crystal & system & functional & remark & result \\
\hline
Al vacancy near the interface of SiO2 on the polar faces of Al0.25Ga0.75N & 5.8 Å deep in Al0.25Ga0.75N, measured from interface 1 (metal-polar (0001) face of Al0.25Ga0.75N against SiO2), 4 N neighbours & r2SCAN & one site in one model; the same calculation in HSE06 missed its lab check & (0/-1) charge transition level above the VBM of Al0.25Ga0.75N 1.09 eV \\
nitrogen vacancy near the interface of (0001)-oriented Al0.25Ga0.75N with Al2O3 & 6.1 Å into Al0.25Ga0.75N from interface 2, N-polarity (000-1) face of Al0.25Ga0.75N touching Al2O3, 4 bonds to Ga & HSE06 & one site in one model; a metastable level; this method missed its lab check & (+2/+1) charge transition level above the VBM of Al0.25Ga0.75N 0.98 eV; (+2/+1) charge transition level below the CBM of Al0.25Ga0.75N 2.74 eV; (+2/+1) charge transition level above the a-Al2O3 VBM 2.03 eV; trap level (+2/+1) below EC of a-Al2O3 3.41 eV; (+1/0) charge transition level above the VBM of Al0.25Ga0.75N 3.40 eV; (+1/0) charge transition level below the CBM of Al0.25Ga0.75N 0.31 eV \\
N-Si2Ga dangling bond near the polar Al0.25Ga0.75N/Si3N4 interfaces & 1.3 Å into amorphous Si3N4 from interface 1 (metal-polar Al0.25Ga0.75N(0001)/Si3N4) & HSE06 & one site in one model; the carrier is trapped on other atoms nearby; involves a charge at which the stack's own anions bond to each other; this method missed its lab check & (+1/0) charge transition level above the VBM of Al0.25Ga0.75N 1.20 eV \\